DFT results

The initial uptake of bis(ethylcyclopentadienyl)ruthenium after the inhibitor acetylacetone (enol) (100 Pa; a layer with a one-molecule gap in each cell wherever it stays) on clean Ru(0001) vs. a-Si3N4, σ(NH2) = 4.3 nm⁻², σ(NH) = 4.3 nm⁻² (10 Pa precursor partial pressure) was studied in transition-state theory on optB88-vdW//r2SCAN+rVV10 (no better than guessing on published processes) (remark: r2SCAN+rVV10 missed its lab check on sticking probabilities; first steps on ideal surfaces, not a film's selectivity; one patch of a glass that a learned potential made; the slab has a lower form; this approach missed its lab check on selectivity; uptake on Ru(0001) may be too high; uptake on Si3N4 is rough), where its base-10 logarithm of the uptake rate on Ru(0001) relative to Si3N4 at 150 °C equals 30.9, its base-10 logarithm of the uptake rate on Ru(0001) relative to Si3N4 at 250 °C equals 25.4 and its base-10 logarithm of the uptake rate on Ru(0001) relative to Si3N4 at 350 °C equals 21.4.